{"formula": "orthorhombic Ge3 Pt2 W1", "sg": "#26", "xc": "r²SCAN", "average W Bader charge [e]": 0.61, "average Pt Bader charge [e]": -0.70, "average Ge Bader charge [e]": 0.26}
{"formula": "L21 Rh₂MnGe", "xc": "r²SCAN", "average Rh Bader charge [e]": -0.60, "average Mn Bader charge [e]": 0.88, "average Ge Bader charge [e]": 0.32}
{"formula": "Aurivillius Bi₂NbO₅F", "sg": "#29", "xc": "r²SCAN", "average Bi Bader charge [e]": 2.03, "average Nb Bader charge [e]": 2.88, "average O Bader charge [e]": -1.22, "average F Bader charge [e]": -0.82}
{"formula": "orthorhombic Ga1 Ni2 Tb6", "sg": "#71", "xc": "r²SCAN", "average Tb Bader charge [e]": 0.92, "average Ni Bader charge [e]": -1.75, "average Ga Bader charge [e]": -2.02}
{"formula": "hexagonal Ga3 Pt1 Sr2", "sg": "#187", "xc": "r²SCAN", "average Sr Bader charge [e]": 1.40, "average Pt Bader charge [e]": -1.54, "average Ga Bader charge [e]": -0.42}
{"formula": "triclinic N3 P1 Ti1", "sg": "#2", "xc": "r²SCAN", "average Ti Bader charge [e]": 2.15, "average P Bader charge [e]": 3.54, "average N Bader charge [e]": -1.90}
{"formula": "monoclinic Ca1 P2 Pt8", "sg": "#12", "xc": "r²SCAN", "average Ca Bader charge [e]": 1.48, "average Pt Bader charge [e]": -0.28, "average P Bader charge [e]": 0.39}
{"formula": "LaPd3In2", "sg": "Pnma", "xc": "r²SCAN", "average La Bader charge [e]": 1.53, "average Pd Bader charge [e]": -0.74, "average In Bader charge [e]": 0.35}
{"formula": "orthorhombic Ba2 Mg1 Sn1 Te5", "sg": "#36", "xc": "r2SCAN+rVV10", "average Ba Bader charge [e]": 1.40, "average Mg Bader charge [e]": 1.62, "average Sn Bader charge [e]": 0.77, "average Te Bader charge [e]": -1.04}
{"formula": "tetragonal Fe3 Mn1 V4", "sg": "#123", "xc": "r²SCAN", "average V Bader charge [e]": 0.73, "average Mn Bader charge [e]": -0.56, "average Fe Bader charge [e]": -0.79}
{"formula": "La3B4", "sg": "Immm", "xc": "r²SCAN", "average La Bader charge [e]": 1.02, "average B Bader charge [e]": -0.76}
{"formula": "monoclinic Pb3 Se6 Tl2 Zr1", "sg": "#12", "xc": "r2SCAN+rVV10", "average Tl Bader charge [e]": 0.54, "average Pb Bader charge [e]": 0.95, "average Zr Bader charge [e]": 2.01, "average Se Bader charge [e]": -0.99}